InAl₅As₄Sb₂ in P3m1, no. 156
functional: PET-OMAD-S (machine-learned potential)
compression modulus: 58 GPa

InSbO4 in Cmcm
functional: DFT (PBEsol)
compression modulus: 59 GPa

Li₃TaSSe₃ in R3m, no. 160
functional: SevenNet-0 (machine-learned potential)
compression modulus: 13 GPa

La4SbP2Te in P2/m
functional: DFT (PBEsol)
compression modulus: 69 GPa

zinc mercury selenide Zn₅Hg₂Se₇ in R3m, no. 160
functional: Stillinger-Weber (force field)
compression modulus: 61 GPa

C₂₀H₁₀I₈O₄ in P1̄, no. 2
functional: SevenNet-l3i5+D3(BJ) (machine-learned potential)
compression modulus: 13 GPa

Mg₄ZnSeTe₄ in I4̄m2, no. 119, on the lattice of Cd4ZnSeTe4
functional: DFT (PBEsol)
compression modulus: 36 GPa

intermetallic PtIrNi in P3m1, no. 156
functional: SevenNet-0 (machine-learned potential)
compression modulus: 264 GPa